monoclinic Mg2Bi3As (C2) | HSE06 | mean distance from Bi to its 2 nearest neighbours: 2.886 Å
K2PbBiSb (Ima2) | r²SCAN | mean distance from Bi to its 2 nearest neighbours: 3.004 Å